Simulation summary

Calculations on YScCS in R3m with r2SCAN+D3(BJ)-ATM yield a cell volume per atom of 17.0 Å³/atom.